Simulation summary

1. CoAl(110)/LiAlO2(100) interface: r2SCAN+rVV10 equilibrium interfacial distance d_0 2.03 Å